Calculated properties

[B2GP-PLYP-D3(BJ)//ωB97X-D3(BJ)] reaction TiI₂(g) → TiI(g) + I(g) (remark: not checked against measurements): bond strength (BDE, 0 K) = 3.71 eV
[PBE0-D3(BJ)//ωB97X-D3(BJ)] gas-phase Hf(NCO)₂ fragmentation yielding Hf(NCO) and NCO (remark: not checked against measurements): bond strength (BDE, 0 K) = 5.37 eV
[r2SCAN-D4//ωB97X-D3(BJ)] gas-phase YH₂(OH) fragmentation yielding YH₂ and OH (remark: not checked against measurements): bond strength (BDE, 0 K) = 5.45 eV
[ωB97M-V//ωB97X-D3(BJ)] the gas-phase dissociation ZnEt2(thf) → ZnEt2 + THF, thf: tetrahydrofuran (remark: not checked against measurements): bond strength (BDE, 0 K) = 0.35 eV
[ωB97M-V//ωB97X-D3(BJ)] reaction CHBr(g) → CH(g) + Br(g) (remark: not checked against measurements; a ground state's spin is unsure): bond strength (BDE, 0 K) = 3.31 eV
[r2SCAN-D4//ωB97X-D3(BJ)] Co–Cl bond in gas-phase CoCl (remark: not checked against measurements; the double hybrid and the other functionals disagree): bond strength (BDE, 0 K) = 3.96 eV
[ωB97M-V//ωB97X-D3(BJ)] reaction NbOF₂(g) → NbF₂(g) + O(g) (remark: not checked against measurements): bond strength (BDE, 0 K) = 7.13 eV
[CCSD(T)//ωB97X-D3(BJ)] gas-phase dissociation AsH(tBu) → As(tBu) + H (remark: not checked against measurements): bond strength (BDE, 0 K) = 2.89 eV
[PBE0-D3(BJ)//ωB97X-D3(BJ)] gas-phase dissociation VCl3(OEt) → VCl3 + OEt (remark: not checked against measurements; a structure keeps a stray imaginary mode): bond strength (BDE, 0 K) = 3.13 eV
[CCSD(T)//ωB97X-D3(BJ)] reaction TaOI(g) → TaI(g) + O(g) (remark: not checked against measurements; a ground state's spin is unsure): bond strength (BDE, 0 K) = 8.42 eV
[PBE0-D3(BJ)//ωB97X-D3(BJ)] gas-phase dissociation SeMe(iPr) → SeMe + iPr (remark: not checked against measurements): bond strength (BDE, 0 K) = 2.42 eV
[r2SCAN-D4//ωB97X-D3(BJ)] the gas-phase dissociation IrCp(C2Me2)(CO) → Ir(C2Me2)(CO) + Cp, C2Me2: 2-butyne (remark: not checked against measurements): bond strength (BDE, 0 K) = 3.55 eV